{"compound": "clean Pt(111)", "system": "surface Pt atom (bonded to 9 Pt, and to N of the adsorbate; 0.2 Å above the adsorbate-free surface's top heavy atom) beside intact adsorbed SiMe3(NMe2), at a coverage of 0.94/nm²", "method": "r2SCAN+rVV10", "minimum Pt–Pt bond length [angstrom]": 2.80, "maximum Pt–Pt bond length [angstrom]": 2.95, "r(Pt_surf–N_ads) [angstrom]": 2.24}